Computed values

Calculations on the gas-phase dissociative electron attachment e⁻ + AgCl(PH3) → AgCl⁻ + PH3 with B2GP-PLYP-D3(BJ)//ωB97X-D3(BJ) (remark: not checked against measurements) yield a thermochemical threshold at 0 K of -0.10 eV.
With r2SCAN-D4//ωB97X-D3(BJ), we obtain for the gas-phase dissociative electron attachment e⁻ + SiCl2(CO) → SiCl(CO)⁻ + Cl (remark: not checked against measurements) a thermochemical threshold at 0 K of 1.79 eV.
With B2GP-PLYP-D3(BJ)//ωB97X-D3(BJ), we obtain for the electron-induced dipolar dissociation of gaseous SiH3(OAc) into SiH3⁺ and OAc⁻ (remark: not checked against measurements) a thermochemical threshold at 0 K of 9.69 eV.
Calculations on dissociative ionization of gas-phase GeHCl2 by electron impact to give GeCl2⁺ + H + 2e⁻ with PBE0-D3(BJ)//ωB97X-D3(BJ) (remark: not checked against measurements) yield a thermochemical threshold at 0 K of 11.32 eV.
With r2SCAN-D4//ωB97X-D3(BJ), we obtain for the gas-phase dissociative electron attachment e⁻ + AlMe2(acac) → AlMe(acac)⁻ + CH3 (acac: acetylacetonato) (remark: not checked against measurements; a ground state's spin is unsure) a thermochemical threshold at 0 K of 2.59 eV.
With ωB97M-V//ωB97X-D3(BJ), we obtain for the reaction PO(OH)2(g) + e⁻ → PO(OH)(g) + OH⁺(g) + 2e⁻ (remark: not checked against measurements) a thermochemical threshold at 0 K of 15.23 eV.
With r2SCAN-D4//ωB97X-D3(BJ), we obtain for the gas-phase dissociative ionization e⁻ + SnEtCl2 → SnCl2 + C2H5⁺ + 2 e⁻ (remark: not checked against measurements) a thermochemical threshold at 0 K of 9.10 eV.
With CCSD(T)//ωB97X-D3(BJ), we obtain for the gas-phase ion-pair formation e⁻ + borazine → H5B3N3⁺ (SMILES [B]1NBNBN1) + H⁻ + e⁻ (remark: not checked against measurements) a thermochemical threshold at 0 K of 10.62 eV.